Simulation summary

An O atom (bonded to 3 In and 1 Zn; 3.55 Å from the defect) at interstitial H (charge -1; as a hydroxyl; nearest metals Ga at 2.4 Å, Zn at 2.6 Å, In at 2.7 Å, Ga at 2.8 Å and In at 2.9 Å) in amorphous multicomponent oxide with In, Ga and Zn cations in a mole ratio of 3:2:1 was studied in HSE06 on r2SCAN geometries (remark: such values missed their lab check; a learned potential made the glass; it may ionize in a larger cell; metals trap two of the electrons, and in HSE06 such forms are almost never as stable as charge +1), where its quadrupole coupling C_Q of ¹⁷O equals 3.15 MHz.

Within r2SCAN, an O atom (bonded to 1 In, 1 Ga and 1 Zn; 2.90 Å from the defect) at an O vacancy holding one H (charge -1; as H on metal; the missing O was bonded to 2 In and 1 Ga; nearest metals Ga at 1.8 Å, In at 2.2 Å, Zn at 2.7 Å, Ga at 3.0 Å and In at 3.2 Å) in amorphous InGaZnO4 with a low mass density of 4.75 g cm⁻³ (remark: such values missed their lab check; a learned potential made the glass; it may ionize in a larger cell; metals trap two of the electrons, and in HSE06 such forms are almost never as stable as charge +1) is found to have a quadrupole coupling C_Q of ¹⁷O of 5.21 MHz and a field-gradient asymmetry η of 0.24.

Within LAK on r2SCAN geometries, an O atom (bonded to 3 In and 1 Zn at 1.97 to 2.29 Å) in amorphous In-Zn mixed oxide with a molar In-to-Zn ratio of 5:1 (defect-free, quenched sample 2) (remark: such values missed their lab check; a learned potential made the glass) is found to have a quadrupole coupling C_Q of ¹⁷O of 1.85 MHz.

Within r2SCAN with semicore states, an O atom (bonded to 2 Ga and 2 Zn at 1.91 to 2.09 Å) in amorphous multicomponent oxide with In, Ga and Zn cations in a mole ratio of 2:1:2 (defect-free, quenched sample 1) (remark: such values missed their lab check; a learned potential made the glass) is found to have a quadrupole coupling C_Q of ¹⁷O of -2.88 MHz.

An O atom (bonded to 2 In and 1 Ga at 1.82 to 2.13 Å) in amorphous In-Ga-Zn oxide (In:Ga:Zn = 2:1:1) (defect-free, quenched sample 5) was studied in r2SCAN with semicore states (remark: such values missed their lab check; a learned potential made the glass), where its quadrupole coupling C_Q of ¹⁷O equals 5.00 MHz.

An O atom (bonded to 1 Ga and 2 Zn; 3.93 Å from the defect) at an O vacancy holding one H (charge -1; as H on metal; the missing O was bonded to 1 Ga and 2 Zn; nearest metals Ga at 1.5 Å, Zn at 1.7 Å, Zn at 1.8 Å, Zn at 2.7 Å and Ga at 3.3 Å) in amorphous In-Ga-Zn oxide (In:Ga:Zn = 1:3:6) was studied in HSE06 on r2SCAN geometries (remark: such values missed their lab check; a learned potential made the glass; metals trap two of the electrons, and in HSE06 such forms are almost never as stable as charge +1), where its quadrupole coupling C_Q of ¹⁷O equals 5.80 MHz.

Within LAK on r2SCAN geometries, an O atom (bonded to 1 In and 2 Ga at 1.84 to 2.18 Å) (the higher in coupling of 2 such) in amorphous multicomponent oxide with In, Ga and Zn cations in a mole ratio of 2:3:1 (defect-free, quenched sample 2) (remark: such values missed their lab check; a learned potential made the glass) is found to have a quadrupole coupling C_Q of ¹⁷O of 4.88 MHz.

Within HSE06 on r2SCAN geometries, an O atom (bonded to 2 In, 1 Ga and 1 Zn; 3.20 Å from the defect) at interstitial H (charge -1; as a hydroxyl; nearest metals Zn at 2.3 Å, Zn at 2.4 Å, In at 2.7 Å, In at 2.7 Å and In at 3.1 Å) in amorphous multicomponent oxide with In, Ga and Zn cations in a mole ratio of 5:1:6 (remark: such values missed their lab check; a learned potential made the glass; metals trap two of the electrons, and in HSE06 such forms are almost never as stable as charge +1; includes a lasting rearrangement of the glass; the sign means little, as η is near 1) is found to have a quadrupole coupling C_Q of ¹⁷O of -2.79 MHz.

An O atom (bonded to 4 In at 2.11 to 2.32 Å) in amorphous multicomponent oxide with In, Ga and Zn cations in a mole ratio of 10:1:1 (defect-free, quenched sample 2) was studied in LAK on r2SCAN geometries (remark: such values missed their lab check; a learned potential made the glass; the sign means little, as η is near 1), where its quadrupole coupling C_Q of ¹⁷O equals 2.23 MHz.

Within HSE06 on r2SCAN geometries, an O atom (bonded to 1 In, 1 Ga and 1 Zn; 3.30 Å from the defect) at interstitial H (charge +1; as a hydroxyl; nearest metals Zn at 2.3 Å, In at 2.5 Å, Zn at 2.6 Å, In at 2.7 Å and Zn at 3.2 Å) in amorphous In-Ga-Zn oxide (In:Ga:Zn = 1:1:2) (remark: such values missed their lab check; a learned potential made the glass) is found to have a quadrupole coupling C_Q of ¹⁷O of 4.70 MHz.

An O atom (bonded to 1 In and 3 Zn; 3.45 Å from the defect) at interstitial H (charge -1; as H on metal; nearest metals Zn at 1.7 Å, Zn at 1.7 Å, Zn at 1.8 Å, Zn at 2.8 Å and In at 3.2 Å) in amorphous In-Zn mixed oxide with a molar In-to-Zn ratio of 1:2 was studied in LAK on r2SCAN geometries (remark: such values missed their lab check; a learned potential made the glass; it may ionize in a larger cell; usually not the lowest form at this charge), where its quadrupole coupling C_Q of ¹⁷O equals -1.93 MHz.

Within LAK on r2SCAN geometries, an O atom (bonded to 2 In and 1 Ga; 3.38 Å from the defect) at interstitial H (charge -1; as H on metal; nearest metals In at 1.8 Å, In at 2.6 Å, In at 3.2 Å, In at 3.4 Å and Ga at 3.4 Å) in amorphous multicomponent oxide with In, Ga and Zn cations in a mole ratio of 1:2:1 (remark: such values missed their lab check; a learned potential made the glass; usually not the lowest form at this charge) is found to have a quadrupole coupling C_Q of ¹⁷O of 4.74 MHz.